{"compound": "MgGaAlO4", "space_group": "Imma, no. 74", "system": "Na atom occupying a Mg lattice site, substituted fraction x = 1/4", "method": "PET-OMat-S (machine-learned potential)", "substitution energy E_sub [eV]": 4.45}
{"compound": "Sr2HfSnO6", "space_group": "I4/m, no. 87", "system": "Pb atom occupying a Sn lattice site, substituted fraction x = 1/4", "method": "PBE", "remark": "doubtful: it includes the strain energy of another functional's geometry", "substitution energy E_sub [eV]": 2.95}
{"compound": "ordered Ge0.2Si0.8", "space_group": "Cm, no. 8", "system": "Al atom occupying a Si lattice site (site 1 of 8), substituted fraction x = 1/24", "method": "vdW-DF-cx", "remark": "doubtful: it includes the strain energy of another functional's geometry", "substitution energy E_sub [eV]": 0.69}
{"compound": "ordered In0.75Al0.25N", "space_group": "Cm, no. 8", "system": "Si atom occupying a N lattice site (site 3 of 4), substituted fraction x = 1/16", "method": "optB88-vdW", "remark": "doubtful: it includes the strain energy of another functional's geometry", "substitution energy E_sub [eV]": 4.16}
{"compound": "ZrSnSe4", "space_group": "P2/m, no. 10", "system": "Bi atom occupying a Sn lattice site, substituted fraction x = 1/4", "method": "PBE+D3(BJ)", "substitution energy E_sub [eV]": 0.32}
{"compound": "TaWN2", "space_group": "P-6m2, no. 187", "system": "P atom occupying a N lattice site, substituted fraction x = 1/18", "method": "TPSS", "remark": "doubtful: it includes the strain energy of another functional's geometry", "substitution energy E_sub [eV]": 1.86}
{"compound": "TiW2", "space_group": "P-3m1, no. 164", "system": "Nb atom occupying a Ti lattice site, substituted fraction x = 1/9", "method": "PBEsol", "substitution energy E_sub [eV]": 0.06}
{"compound": "GeSi3", "space_group": "Pm", "system": "Ga substituting for Si (site 2 of 9), 1 in 18", "method": "PBE", "substitution energy E_sub [eV]": 0.52}